DFT results

Crystal & System & Functional & Remark & Result \\
\hline
a-InZnO (In:Zn = 2:1) & O atom (bonded to 2 In and 2 Zn; 2.66 Å from the defect) at interstitial H (charge -1; as H on metal; nearest metals Zn at 1.6 Å, Zn at 1.7 Å, In at 3.0 Å, Zn at 3.3 Å and In at 3.4 Å) & HSE06 on r2SCAN geometries & such values missed their lab check; a learned potential made the glass; usually not the lowest form at this charge; the sign means little, as η is near 1 & ¹⁷O quadrupolar coupling constant C_Q 3.15 MHz \\
amorphous phase of In-Ga-Zn-O with 5:1:6 cation stoichiometry & O atom (bonded to 1 In and 3 Zn; 3.09 Å from the defect) at an O vacancy (charge +2; the missing O was bonded to 1 In and 3 Zn; nearest metals Zn at 1.8 Å, Zn at 2.4 Å, Zn at 2.5 Å, Zn at 2.9 Å and In at 3.2 Å) & LAK on r2SCAN geometries & such values missed their lab check; a learned potential made the glass & ¹⁷O quadrupolar coupling constant C_Q -2.73 MHz \\
amorphous InGaZnO4 of low density (5.24 g/cm³) & O atom (bonded to 1 In, 1 Ga and 1 Zn; 3.63 Å from the defect) at interstitial H (charge -1; as a hydroxyl; nearest metals Ga at 2.5 Å, Zn at 2.5 Å, In at 2.7 Å, Zn at 3.0 Å and In at 3.1 Å) & HSE06 on r2SCAN geometries & such values missed their lab check; a learned potential made the glass; it may ionize in a larger cell; metals trap two of the electrons, and in HSE06 such forms are almost never as stable as charge +1; includes a lasting rearrangement of the glass & ¹⁷O quadrupolar coupling constant C_Q 4.75 MHz \\
a-InGaO (In:Ga = 3:1) & O atom (bonded to 1 In and 2 Ga; 3.04 Å from the defect) at an O vacancy (charge 0; the missing O was bonded to 1 In and 2 Ga; nearest metals Ga at 1.6 Å, Ga at 1.9 Å, In at 2.0 Å, Ga at 3.2 Å and In at 3.2 Å) & r2SCAN & such values missed their lab check; a learned potential made the glass & ¹⁷O quadrupolar coupling constant C_Q 4.33 MHz; η (EFG) 0.76 \\
a-InGaO (In:Ga = 1:1) & O atom (bonded to 3 In and 1 Ga at 1.90 to 2.39 Å), non-defective cell, melt-quench realization 4 & r2SCAN with semicore states & such values missed their lab check; a learned potential made the glass & ¹⁷O quadrupolar coupling constant C_Q 3.65 MHz \\
amorphous phase of In-Ga-Zn-O with 4:2:3 cation stoichiometry & O atom (bonded to 2 In and 1 Zn at 1.93 to 2.12 Å), non-defective cell, melt-quench realization 4 & r2SCAN & such values missed their lab check; a learned potential made the glass; the sign means little, as η is near 1 & ¹⁷O quadrupolar coupling constant C_Q 3.32 MHz; η (EFG) 0.95 \\
non-crystalline In$_{2}$O$_{3}$ & O atom (bonded to 4 In; 3.94 Å from the defect) at an O vacancy (charge +2; the missing O was bonded to 4 In; nearest metals In at 2.2 Å, In at 2.4 Å, In at 2.4 Å, In at 2.7 Å and In at 4.0 Å) & LAK on r2SCAN geometries & such values missed their lab check; a learned potential made the glass & ¹⁷O quadrupolar coupling constant C_Q -2.25 MHz \\
amorphous phase of In-Ga-Zn-O with 1:1:4 cation stoichiometry & O atom (bonded to 2 In and 1 Zn; 2.62 Å from the defect) at an O vacancy holding two H (charge +2; as one H on metal and a hydroxyl; the missing O was bonded to 2 Ga and 1 Zn; nearest metals Ga at 1.8 Å, Zn at 1.9 Å, Ga at 2.0 Å, Ga at 3.2 Å and Ga at 3.4 Å) & LAK on r2SCAN geometries & such values missed their lab check; a learned potential made the glass & ¹⁷O quadrupolar coupling constant C_Q 4.00 MHz \\
amorphous phase of In-Ga-Zn-O with 4:1:1 cation stoichiometry & O atom (neighbours In at 2.10 Å (which has 5 O), In at 2.17 Å (6 O), In at 2.18 Å (4 O), In at 2.42 Å (6 O); 2.59 Å from the defect) at interstitial H (charge -1; as H on metal; nearest metals In at 1.9 Å, In at 2.0 Å, Ga at 2.8 Å, In at 3.0 Å and In at 3.1 Å) & LAK on r2SCAN geometries & such values missed their lab check; a learned potential made the glass; usually not the lowest form at this charge & ¹⁷O quadrupolar coupling constant C_Q 2.47 MHz; η (EFG) 0.59 \\
amorphous phase of In-Ga-Zn-O with 1:3:2 cation stoichiometry & O atom (bonded to 1 In and 2 Ga at 1.85 to 2.22 Å), non-defective cell, melt-quench realization 7 & r2SCAN with semicore states & such values missed their lab check; a learned potential made the glass & ¹⁷O quadrupolar coupling constant C_Q 3.05 MHz \\
a-GaZnO (Ga:Zn = 1:5) & O atom (bonded to 4 Zn; 2.95 Å from the defect) at interstitial H (charge -1; as H on metal; nearest metals Zn at 1.7 Å, Zn at 2.0 Å, Zn at 2.2 Å, Zn at 3.0 Å and Ga at 3.2 Å) & LAK on r2SCAN geometries & such values missed their lab check; a learned potential made the glass; usually not the lowest form at this charge & ¹⁷O quadrupolar coupling constant C_Q 2.22 MHz \\
amorphous Ga-Zn oxide (Ga:Zn = 1:1) & O atom (bonded to 1 Ga and 3 Zn; 3.24 Å from the defect) at an O vacancy holding one H (charge +1; as H on metal; the missing O was bonded to 2 Ga and 2 Zn; nearest metals Zn at 1.8 Å, Zn at 2.0 Å, Ga at 2.5 Å, Zn at 3.0 Å and Ga at 3.0 Å) & LAK on r2SCAN geometries & such values missed their lab check; a learned potential made the glass & ¹⁷O quadrupolar coupling constant C_Q 1.57 MHz \\
amorphous In-Zn oxide (In:Zn = 1:3) & O atom (bonded to 1 In and 3 Zn; 3.12 Å from the defect) at an O vacancy (charge 0; the missing O was bonded to 1 In and 3 Zn; nearest metals In at 1.7 Å, Zn at 1.8 Å, Zn at 1.9 Å, Zn at 2.3 Å and Zn at 3.4 Å) & LAK on r2SCAN geometries & such values missed their lab check; a learned potential made the glass; the sign means little, as η is near 1 & ¹⁷O quadrupolar coupling constant C_Q 1.54 MHz \\
amorphous phase of In-Ga-Zn-O with 5:1:3 cation stoichiometry & O atom (neighbours In at 2.07 Å (which has 5 O), In at 2.09 Å (6 O), In at 2.20 Å (6 O); 3.6 Å from the defect) at an O vacancy (charge 0; the missing O was bonded to 2 In, 1 Ga and 1 Zn; nearest metals In at 1.6 Å, In at 2.0 Å, Zn at 2.5 Å, Ga at 2.8 Å and Zn at 3.6 Å) & HSE06 on r2SCAN geometries & such values missed their lab check; a learned potential made the glass & ¹⁷O quadrupolar coupling constant C_Q 3.43 MHz; η (EFG) 0.58 \\
a-InGaO (In:Ga = 2:1) & O atom (bonded to 4 In; 3.13 Å from the defect) at an O vacancy holding two H (charge +2; as one H on metal and a hydroxyl; the missing O was bonded to 4 In; nearest metals In at 2.1 Å, In at 2.2 Å, In at 2.3 Å, In at 2.6 Å and In at 3.6 Å) & r2SCAN & such values missed their lab check; a learned potential made the glass & ¹⁷O quadrupolar coupling constant C_Q 2.36 MHz; η (EFG) 0.60 \\
amorphous phase of In-Ga-Zn-O with 2:1:1 cation stoichiometry & O atom (bonded to 1 Ga and 2 Zn; to 1 Ga and 3 Zn without the defect; 3.53 Å from the defect) at interstitial H (charge -1; as a hydroxyl; nearest metals Ga at 2.3 Å, Ga at 2.4 Å, Zn at 2.6 Å, Zn at 2.6 Å and Zn at 2.6 Å) & r2SCAN & such values missed their lab check; a learned potential made the glass; it may ionize in a larger cell; metals trap two of the electrons, and in HSE06 such forms are almost never as stable as charge +1 & ¹⁷O quadrupolar coupling constant C_Q 4.60 MHz; η (EFG) 0.40 \\